DFT results

formula & symmetry & case & functional & result \\
\hline
Pb2NBr & - & sheet & DFT (PBEsol) & mean distance to the nearest neighbour 2.445 Å; height between the outermost atoms 8.869 Å; lattice constant a 3.782 Å; lattice constant b 4.692 Å; mean distance from the Pb site to its first shell of neighbours 2.328 Å \\
thallium bismuth sulfide & R-3m & +1.5% biaxial strain in the (0001) plane, other dimensions held & DFT (PBE) & mean distance to the nearest neighbour 2.981 Å; shortest distance from Tl to its first shell of neighbours 3.264 Å; longest distance from Tl to its first shell of neighbours 3.264 Å \\
FeSbTe4 & P2/m & +1.8% shear strain between [010] and [001] & rev-vdW-DF2 & mean distance to the nearest neighbour 2.649 Å; shortest distance from Te to its first shell of neighbours 2.570 Å; longest distance from Te to its first shell of neighbours 2.601 Å \\
MgCdSSe & R3m & +2.25% uniaxial strain along [11-20], other dimensions held & DFT (PBEsol) & mean distance to the nearest neighbour 2.508 Å; shortest distance from S to its first shell of neighbours 2.453 Å; longest distance from S to its first shell of neighbours 2.566 Å \\
ScNbCS & R3m & -2.4% uniaxial strain along [0001], other dimensions held & r2SCAN meta-GGA & mean distance to the nearest neighbour 2.321 Å; shortest distance from S to its first shell of neighbours 2.572 Å; longest distance from S to its first shell of neighbours 2.639 Å \\
ZnGeSe3 & - & sheet & DFT (PBEsol) & mean distance to the nearest neighbour 2.513 Å; height between the outermost atoms 6.182 Å; lattice constant a 3.656 Å; mean distance from the Zn site to its 6 nearest neighbours 2.657 Å \\
germylene & P212121 & - & r2SCAN+rVV10 & mean distance to the nearest neighbour 1.650 Å; lattice constant b 4.452 Å; mean distance from the H site to its first shell of neighbours 1.651 Å \\
HfZrGe2O8 & I-4 & -3% biaxial strain in the (001) plane, other dimensions held & r2SCAN meta-GGA & mean distance to the nearest neighbour 1.802 Å; shortest distance from Ge to its first shell of neighbours 1.745 Å; longest distance from Ge to its first shell of neighbours 1.746 Å \\
In4AlP2Sb3 & R3m & on the lattice of In4AlAs2Sb3 & DFT (PBE) & mean distance to the nearest neighbour 2.687 Å; mean distance from the P site to its 4 nearest neighbours 2.689 Å \\
Zr7C3N4 & C2/m & +1.6% biaxial strain in the (001) plane, other dimensions held & DFT (PBE) & mean distance to the nearest neighbour 2.329 Å; shortest distance from N to its first shell of neighbours 2.324 Å; longest distance from N to its first shell of neighbours 2.385 Å \\
In3AlN3Sb & Pmm2 & +3.6% shear strain between [100] and [001] & DFT (PBEsol) & mean distance to the nearest neighbour 2.135 Å; shortest distance from Al to its first shell of neighbours 1.935 Å; longest distance from Al to its first shell of neighbours 1.935 Å \\
Co3NiGeSi3 & R3 & +2.25% shear strain between [11-20] and [1-100] & DFT (PBEsol) & mean distance to the nearest neighbour 2.313 Å; shortest distance from Co to its first shell of neighbours 2.285 Å; longest distance from Co to its first shell of neighbours 2.793 Å \\
SnGeSiN4 & Pm & +5.4% shear strain between [010] and [001] & DFT (PBE) & mean distance to the nearest neighbour 1.817 Å; shortest distance from Si to its first shell of neighbours 1.716 Å; longest distance from Si to its first shell of neighbours 1.827 Å \\
CsSbP2O8 & P-3 & +1.6% uniaxial strain along [0001], other dimensions held & DFT (PBEsol) & mean distance to the nearest neighbour 1.709 Å; shortest distance from Cs to its first shell of neighbours 3.147 Å; longest distance from Cs to its first shell of neighbours 3.147 Å \\
HfTaCN & P3m1 & on the lattice of HfWCN & DFT (PBEsol) & mean distance to the nearest neighbour 2.222 Å; mean distance from the Ta site to its 6 nearest neighbours 2.210 Å \\
Sr2Hf2Pb2Bi & Cc & +1.5% shear strain between [001] and [010] & DFT (PBE) & mean distance to the nearest neighbour 3.056 Å; shortest distance from Bi to its first shell of neighbours 3.015 Å; longest distance from Bi to its first shell of neighbours 3.410 Å \\
ordered Sn0.5Ge0.5 & Fmmm & +4.5% biaxial strain in the (001) plane, other dimensions held & DFT (PBE) & mean distance to the nearest neighbour 2.813 Å; shortest distance from Sn to its first shell of neighbours 2.919 Å; longest distance from Sn to its first shell of neighbours 3.413 Å \\
WReO6 & P4/mmm & +3% uniaxial strain along [001], other dimensions held & DFT (PBEsol) & mean distance to the nearest neighbour 1.900 Å; shortest distance from O to its first shell of neighbours 1.879 Å; longest distance from O to its first shell of neighbours 1.949 Å \\
HfSSe & - & sheet, on the lattice of PtSSe & DFT (PBEsol) & mean distance to the nearest neighbour 2.566 Å; height between the outermost atoms 3.055 Å; mean distance from the Hf site to its 6 nearest neighbours 2.588 Å \\
ZnIn2S4 & - & sheet, +3% uniaxial strain along a shortest lattice vector, other dimensions held & DFT-LDA & mean distance to the nearest neighbour 2.401 Å; height between the outermost atoms 9.141 Å; shortest distance from In to its first shell of neighbours 2.387 Å; longest distance from In to its first shell of neighbours 2.739 Å \\
Sb2Te3 & - & sheet, -3% biaxial strain in its plane & DFT (PBEsol) & mean distance to the nearest neighbour 2.986 Å; height between the outermost atoms 7.568 Å; shortest distance from Sb to its first shell of neighbours 2.953 Å; longest distance from Sb to its first shell of neighbours 3.119 Å \\
ordered Ta0.4Nb0.6P & C2/m & on the lattice of Ta2Nb3As5 & r2SCAN meta-GGA & mean distance to the nearest neighbour 2.449 Å; mean distance from the P site to its first shell of neighbours 2.715 Å \\
Pb2Si2Ge3C & Fmm2 & on the lattice of Sn2Si2Ge3C & DFT (PBE) & mean distance to the nearest neighbour 2.210 Å; mean distance from the Pb site to its first shell of neighbours 2.325 Å \\
Pt3PdSi2 & Amm2 & +2% biaxial strain in the (010) plane, other dimensions held & DFT (PBEsol) & mean distance to the nearest neighbour 2.443 Å; shortest distance from Pd to its first shell of neighbours 2.532 Å; longest distance from Pd to its first shell of neighbours 2.913 Å \\